Simulation summary

bare Cu(100) substrate, ordered monolayer of the phosphonic acid C12H27O3P (R-PO(OH)2 → RPO3H* + ½ H2, R = dodecyl), 5.26 × 10¹⁴ molecules/cm², 2 per cell by r²SCAN+rVV10 on rev-vdW-DF2 geometries (remark: not checked against measurements) → work function of the bare surface 4.66 eV